compound	symmetry	case	method	result
intermetallic Zr$_{6}$Ga$_{2}$Al	-	(10$\bar{1}$0)-oriented film, slab thickness of about 13 Å, indexed in the ordered cell, Ga atoms nearest the surface replaced with Zn	N12	electronic density of states near the Fermi level (within about 0.2 eV) 1.539 states/eV per atom
YSi2	-	(10-11) film, about 8 Å thick, with Ga for the outermost Si	r²SCAN	electronic density of states near the Fermi level (within about 0.2 eV) 0.381 states/eV per atom
intermetallic La$_{3}$Pt$_{2}$In$_{3}$	P$\bar{6}$2m	-	GGA-PBEsol	electronic density of states near the Fermi level (within about 0.2 eV) 0.725 states/eV per atom; modulus of rigidity (Hill average) 27.98 GPa; Hill Young's modulus E$_{H}$ 74.88 GPa; stiffness matrix element C11 106.6 GPa; stiffness matrix element C12 60.68 GPa; stiffness matrix element C13 65.01 GPa
niobium platinum silicide (NbPtSi)	Pnma	(010) surface plane, slab thickness = 7.6 Å	LDA	electronic density of states near the Fermi level (within about 0.2 eV) 0.874 states/eV per atom
Sc$_{2}$AsSe	-	(11$\bar{2}$0)-oriented film, ~10 Å slab cut parallel to {110} of the cubic parent structure, with Bi occupying the outermost Sc sites	GGA-PBEsol	electronic density of states near the Fermi level (within about 0.2 eV) 0.310 states/eV per atom
NiAs-type TiSe	P63/mmc	(11-20) surface, 10.1 Å film	WC	electronic density of states near the Fermi level (within about 0.2 eV) 0.839 states/eV per atom
Pt8Ag	I4/mmm	(100) surface, 20.2 Å film	GGA-PBEsol	electronic density of states near the Fermi level (within about 0.2 eV) 1.263 states/eV per atom
zirconium tantalum tin selenide (ZrTaSn$_{2}$Se$_{8}$)	P2/m	freestanding sheet, 1-layer slab	HSE06+D3(BJ)	electronic density of states near the Fermi level (within about 0.2 eV) 0.125 states/eV per atom
O3-type sodium titanium disulfide	-	(11$\bar{2}$0) surface plane, slab thickness = 13.9 Å	HISS	electronic density of states near the Fermi level (within about 0.2 eV) 0.268 states/eV per atom
intermetallic Fe$_{4}$Pd$_{4}$Ni	I4/mmm	(110) surface plane, slab thickness = 11.4 Å	GGA-PBEsol	electronic density of states near the Fermi level (within about 0.2 eV) 0.951 states/eV per atom; spin polarization near E$_{F}$ -69.87 %; highest spin magnetic moment among all atomic sites 3.139 μ_B
zirconium molybdenum germanide (Zr$_{2}$MoGe$_{2}$)	P4/mbm	(101) surface plane, slab thickness = 9.9 Å	GGA-PBEsol	electronic density of states near the Fermi level (within about 0.2 eV) 0.661 states/eV per atom
intermetallic FeCo$_{2}$	C2/m	(110) surface plane, slab thickness = 13.6 Å	GGA-PBEsol	electronic density of states near the Fermi level (within about 0.2 eV) 1.021 states/eV per atom; spin polarization near E$_{F}$ -65.26 %; highest spin magnetic moment among all atomic sites 2.902 μ_B